{"compound": "cubic NbFe3", "space_group": "Pm-3m", "method": "DFT-PBEsol", "net moment [μB/atom]": 0.69}
{"compound": "monoclinic FeAsO4 (010)", "space_group": "P21/c", "system": "12.2 Å thick layer", "method": "vdW-DF", "remark": "not the ground state", "net moment [μB/atom]": 0.83}